DFT-r2SCAN predicts that the (332) surface plane of tetragonal Y2Pd (I4/mcm, tetragonal) has a specific surface energy of 1.06 J/m2. r2SCAN+rVV10 predicts that the (310) surface plane of rutile tin dioxide (P42/mnm, tetragonal) has a specific surface energy of 1.88 J/m2.